Computed values

compound  space group  case  theory  remark  ∫(ρ↑ − ρ↓) dV over the atom's Voronoi cell [electrons]
zinc-blende GaP  F-43m  S on P's site next to S on P's site, charge +1, spin 1/2, about C2v symmetry, nucleus: P with 4 Ga at 2.36 Å, 5.97 Å from the atom with the most spin, mean of 4 alike  PBEsol on HSE06 geometries  this charge is never the stable one  0.009